DFT results

Calculations on Si substituting for Co at the coincidence interface of B20 CoSi(001) with Ti(0001) (one antisite atom per 1.15 nm², matched at 6:15 surface cells, rotated by 0°, Ti strained by 3.4% and -0.5%) with DFT (r2SCAN) (remark: this method missed its lab check; an idealized interface, with no sites tried inside the Ti; the partner has distorted; a lower, rearranged form isn't counted; may not be fully relaxed; the host has moments that may be an artifact; the interface was relaxed in a higher electronic state; the conductor would break within itself first) yield a Rice–Wang work-of-separation change per antisite atom with the antisite on the Ti fracture surface, negative if embrittling of -0.78 eV and a change in the work of separation per area (antisite atom on the Ti fracture surface) of -0.11 J/m².

Calculations on aluminum atom in place of scandium at the Σ5 [001](210) symmetric tilt grain boundary in L12 Al3Sc (antisite areal density 1/1.12 nm⁻²) with DFT (PBEsol) (remark: not checked against measurements) yield a change in interfacial cohesion per antisite atom from the Rice-Wang thermodynamic model (negative = embrittling), antisite atom relaxed to its most stable site on either fracture surface of -0.47 eV.

With DFT (PBEsol), we obtain for Mo substituting for Si at the (211) twin boundary in C11b MoSi2 (antisite areal density 1/0.85 nm⁻²) (remark: not checked against measurements) a change in interfacial cohesion per antisite atom from the Rice-Wang thermodynamic model (negative = embrittling), antisite atom relaxed to its most stable site on either fracture surface of 0.28 eV.

Calculations on Sc substituting for Al at the coincidence interface of Al3Sc(111) with N-terminated WC-type TaN(0001) (one antisite atom per 0.87 nm², matched at 1:4 surface cells, rotated by 0°, TaN strained by -1.6% and -1.6%) with DFT (PBEsol) (remark: the same calculation in r2SCAN missed its lab check; an idealized interface, with no sites tried inside the TaN; the conductor would break within itself first; the fracture surfaces are metastable) yield a Rice–Wang ΔW_sep per antisite atom (Al3Sc fracture surface, < 0 embrittling) of 1.21 eV.

With RPBE, we obtain for Ni_Al at the Σ5 (310)[001] STGB of CsCl-type NiAl (antisite areal density 1/0.78 nm⁻²) (remark: not checked against measurements) a change in interfacial cohesion per antisite atom from the Rice-Wang thermodynamic model (negative = embrittling), antisite atom relaxed to its most stable site on either fracture surface of 0.47 eV.

With DFT (PBEsol), we obtain for Si substituting for Ni at the coincidence interface of Si-terminated NiSi2(111) with Si-terminated 3C-SiC(111) (interface supercell with 9:13 surface cells, twist 13.9°, SiC strain components 2.9% and 2.9%, 1 antisite atom per 1.13 nm²) (remark: the same calculation in r2SCAN missed its lab check; an idealized interface, with no sites tried inside the SiC; the conductor would break within itself first; includes a transfer of charge that parted faces wouldn't have) a Rice–Wang ΔW_sep per antisite atom (SiC fracture surface, < 0 embrittling) of -1.36 eV.

With RPBE, we obtain for Al replacing Sc at the coincidence interface between Al3Sc(111) and Ru(0001) (1 antisite per 0.87 nm², 3:13 surface-cell coincidence, twist 16.1°, Ru strain 2.7% and 2.7%) (remark: the same calculation in r2SCAN missed its lab check; an idealized interface, with no sites tried inside the Ru; the conductor would break within itself first) a Rice–Wang ΔW_sep per antisite atom (Al3Sc fracture surface, < 0 embrittling) of 0.57 eV.

Calculations on Rh substituting for Al at the coincidence interface of RhAl(110) with O-terminated α-quartz SiO2(0001) (one antisite atom per 1.25 nm², matched at 10:6 surface cells, rotated by 0°, SiO2 strained by 0.9% and -1.1%) with RPBE (remark: the same calculation in r2SCAN missed its lab check; an idealized interface, with no sites tried inside the SiO2; the partner has distorted; the conductor would break within itself first; the fracture surfaces are metastable; the bare oxygen-rich face may have a lower form) yield a Rice–Wang ΔW_sep per antisite atom (RhAl fracture surface, < 0 embrittling) of -2.07 eV.

Calculations on Ni on the Si site at the (111) twin boundary in MnP-type NiSi (antisite areal density 1/1.14 nm⁻²) with RPBE (remark: not checked against measurements; a lower, rearranged form isn't counted; the cut leaves faces that lie above the crystal's plain ones) yield a change in interfacial cohesion per antisite atom from the Rice-Wang thermodynamic model (negative = embrittling), antisite atom relaxed to its most stable site on either fracture surface of 0.30 eV.

With DFT (PBEsol), we obtain for Si substituting for Co at the coincidence interface of Si-terminated CoSi2(111) with bcc Ta(110) (1 antisite per 1.22 nm², 5:8 surface-cell coincidence, twist 24.7°, Ta strain 0.5% and -1.5%) (remark: the same calculation in r2SCAN missed its lab check; an idealized interface, with no sites tried inside the Ta; the conductor would break within itself first) a Rice–Wang ΔW_sep per antisite atom (CoSi2 fracture surface, < 0 embrittling) of -1.19 eV.

With DFT (PBEsol), we obtain for Al replacing Ni at the coincidence heterointerface of NiAl(110) and the Si-terminated (111) face of 3C-SiC (interface supercell with 10:14 surface cells, twist 10.9°, SiC strain components 1.4% and -0.6%, 1 antisite atom per 1.16 nm²) (remark: the same calculation in r2SCAN missed its lab check; an idealized interface, with no sites tried inside the SiC; a lower, rearranged form isn't counted; a lower, rearranged form on a fracture surface isn't counted; includes a transfer of charge that parted faces wouldn't have) a Rice–Wang ΔW_sep per antisite atom (SiC fracture surface, < 0 embrittling) of -0.69 eV.

With DFT (PBEsol), we obtain for Mo substituting for Si at the metastable form of the coincidence interface of tetragonal MoSi2(110) with O-terminated α-quartz SiO2(0001) (interface supercell with 9:7 surface cells, twist 19°, SiO2 strain components 4.4% and 4%, 1 antisite atom per 1.59 nm²) (remark: the same calculation in r2SCAN missed its lab check; an idealized interface, with no sites tried inside the SiO2; the partner has distorted; the clean interface may be only metastable; the conductor would break within itself first; the fracture surfaces are metastable; the bare oxygen-rich face may have a lower form) a Rice–Wang ΔW_sep per antisite atom (MoSi2 fracture surface, < 0 embrittling) of -0.12 eV.

Calculations on rhodium atom replacing aluminum at the Σ3 [1-10](111) symmetric tilt grain boundary in RhAl of CsCl type (antisite areal density 1/0.61 nm⁻²) with DFT (PBEsol) (remark: not checked against measurements; the fracture surfaces are metastable) yield a change in interfacial cohesion per antisite atom from the Rice-Wang thermodynamic model (negative = embrittling), antisite atom staying in the site where the cleavage finds it of 0.45 eV.

With DFT (r2SCAN), we obtain for Co substituting for Si at the coincidence interface of B20 CoSi(001) with N-terminated TiN(111) (one antisite atom per 1.15 nm², matched at 6:15 surface cells, rotated by 0°, TiN strained by 1.5% and -2.4%) (remark: this method missed its lab check; an idealized interface, with no sites tried inside the TiN; the host has moments that may be an artifact; the interface was relaxed in a higher electronic state) a Rice–Wang ΔW_sep per antisite atom (CoSi fracture surface, < 0 embrittling) of 0.91 eV and a ΔW_sep/A, antisite atom on the CoSi fracture surface of 0.13 J m⁻².

With DFT (PBEsol), we obtain for substitutional Si on Mo sites at the MoSi2(110)/TiN(111) interface (tetragonal MoSi2, Ti-terminated TiN) (interface supercell with 4:9 surface cells, twist 0.1°, TiN strain components 0.9% and 0.6%, 1 antisite atom per 0.71 nm²) (remark: the same calculation in r2SCAN missed its lab check; an idealized interface, with no sites tried inside the TiN; the conductor would break within itself first) a Rice–Wang ΔW_sep per antisite atom (MoSi2 fracture surface, < 0 embrittling) of -0.55 eV.

With RPBE+D4, we obtain for Mo substituting for Si at the coincidence interface of tetragonal MoSi2(110) with two sheets of graphene (one antisite atom per 0.71 nm², matched at 4:13 surface cells, rotated by 13.9°, graphene strained by 2.1% and 1.8%) (remark: the same calculation in r2SCAN missed its lab check; an idealized interface, with no sites tried inside the graphene) a Rice-Wang change in the work of separation per antisite atom (negative if embrittling) (antisite atom on the graphene fracture surface) of 7.33 eV.

With RPBE, we obtain for Al substituting for Cu at the metastable form of the coincidence interface of Al-terminated θ-CuAl2(001) with Ta-terminated WC-type TaN(0001) (interface supercell with 3:15 surface cells, twist 15°, TaN strain components 0.1% and -3.7%, 1 antisite atom per 1.08 nm²) (remark: the same calculation in r2SCAN missed its lab check; an idealized interface, with no sites tried inside the TaN; the clean interface may be only metastable; the fracture surfaces are metastable; a lower, rearranged form on a fracture surface isn't counted; the conductor would break within itself first) a Rice–Wang ΔW_sep per antisite atom (CuAl2 fracture surface, < 0 embrittling) of 0.51 eV.

Calculations on Si substituting for W at the (112)[1-10] symmetric tilt grain boundary in C11b WSi2 (one antisite atom per 0.82 nm²) with RPBE (remark: not checked against measurements) yield a change in interfacial cohesion per antisite atom from the Rice-Wang thermodynamic model (negative = embrittling), antisite atom relaxed to its most stable site on either fracture surface of -1.39 eV.

With DFT (PBEsol), we obtain for Ti substituting for Si at the metastable form of the coincidence interface of C54 TiSi2(001) with N-terminated wurtzite AlN(000-1) (one antisite atom per 0.79 nm², matched at 4:9 surface cells, rotated by 0.1°, AlN strained by 2.5% and 1.9%, with a the shortest axis and c the longest) (remark: the same calculation in r2SCAN missed its lab check; an idealized interface, with no sites tried inside the AlN; the clean interface may be only metastable; the fracture surfaces are metastable; the conductor would break within itself first; includes a transfer of charge that parted faces wouldn't have) a Rice–Wang ΔW_sep per antisite atom (AlN fracture surface, < 0 embrittling) of -4.18 eV.

With DFT (PBEsol), we obtain for Al substituting for Ir at the coincidence interface of IrAl(110) with Ta-terminated WC-type TaN(0001) (interface supercell with 9:16 surface cells, twist 5.9°, TaN strain components -0.4% and -4.2%, 1 antisite atom per 1.14 nm²) (remark: the same calculation in r2SCAN missed its lab check; an idealized interface, with no sites tried inside the TaN; the conductor would break within itself first) a Rice–Wang ΔW_sep per antisite atom (TaN fracture surface, < 0 embrittling) of -0.05 eV.

Calculations on Al substituting for Ru at the coincidence interface of RuAl(110) with Ta-terminated WC-type TaN(0001) (one antisite atom per 1.51 nm², matched at 6:10 surface cells, rotated by 24.7°, TaN strained by 1.6% and -0.5%) with DFT (PBEsol) (remark: the same calculation in r2SCAN missed its lab check; an idealized interface, with no sites tried inside the TaN; the conductor would break within itself first) yield a Rice–Wang ΔW_sep per antisite atom (RuAl fracture surface, < 0 embrittling) of -1.30 eV.

With RPBE, we obtain for Al substituting for Ni at the coincidence interface of NiAl(110) with Ta-terminated WC-type TaN(0001) (interface supercell with 13:20 surface cells, twist 16.1°, TaN strain components 1.5% and -0.6%, 1 antisite atom per 1.51 nm²) (remark: the same calculation in r2SCAN missed its lab check; an idealized interface, with no sites tried inside the TaN; the conductor would break within itself first) a Rice–Wang ΔW_sep per antisite atom (TaN fracture surface, < 0 embrittling) of 0.06 eV.

With RPBE, we obtain for Si at a Ni site of the [001] Σ5 (310) symmetric tilt grain boundary in C1 (CaF2-type) NiSi2 (antisite areal density 1/0.92 nm⁻²) (remark: not checked against measurements; the fracture surfaces are metastable; the cut leaves faces that lie above the crystal's plain ones) a change in interfacial cohesion per antisite atom from the Rice-Wang thermodynamic model (negative = embrittling), antisite atom relaxed to its most stable site on either fracture surface of -0.74 eV.

Calculations on Cu substituting for Al at the (112)[1-10] symmetric tilt grain boundary in θ-CuAl2 (one antisite atom per 0.83 nm²) with DFT (r2SCAN) (remark: not checked against measurements; the fracture surfaces are metastable) yield a change in interfacial cohesion per antisite atom from the Rice-Wang thermodynamic model (negative = embrittling), antisite atom staying in the site where the cleavage finds it of 0.50 eV, a change in the work of separation per area (antisite atom left where the cleavage finds it) of 0.10 J/m² and a free-surface segregation energy from a substitutional site in bulk CuAl2 (negative if bound) (antisite atom left where the cleavage finds it) of -0.24 eV.